{"formula": "SiO₂-STF at T = 336 K and P = 8 bar", "xc": "PBE-D3(BJ)", "E_rel (referenced to the quartz form) [kJ/mol per T]": 10.8}
{"formula": "LAU-type AlPO4 at 380 K and 3 bar", "xc": "PBE-D3(BJ)", "E_rel (referenced to the quartz form) [kJ/mol per T]": 11.3}